ZrTiS4 (P-3m1), +2.4% biaxial strain in the (0001) plane
functional: LDA
ΔE vs. the undeformed cell: 11.78 meV atom⁻¹
mean biaxial stress (tension positive): 3.997 GPa

rutile WO2 (P42/mnm), +3% biaxial strain in the (001) plane, other dimensions held
functional: LDA
density of states within about 0.2 eV of the Fermi energy: 0.249 states/eV per atom
ΔE vs. the undeformed cell: 46.52 meV atom⁻¹
mean biaxial stress (tension positive): 21.83 GPa

GaSe, two-dimensional crystal, +1.6% in-plane biaxial strain
functional: HSE06@PBE
calculated bandgap energy: 2.56 eV

Sn2SSe3, sheet
functional: r2SCAN+rVV10
remark: doubtful
hole conductivity effective mass (directional harmonic mean): 0.431 m₀

Ge₂C₃ (R3̄m), at a pressure of 4.5 GPa
functional: LDA
density of states within about 0.2 eV of the Fermi energy: 0.167 states/eV per atom

MnCo (P6̄m2), -1.5% uniaxial strain parallel to [0001]
functional: TPSS
density of states within about 0.2 eV of the Fermi energy: 1.271 states/eV per atom
mean magnitude of the group velocity on the Fermi surface: 3.195 10⁵ m/s

CSi3 (P3m1), +1.8% shear strain between [0001] and [1-100]
functional: GFN1-xTB (tight binding)
calculated bandgap energy: 0.00 eV

Ba2SnTiO6 (Amm2), +1% biaxial strain in the (001) plane
functional: HSE06
calculated direct band gap: 3.999 eV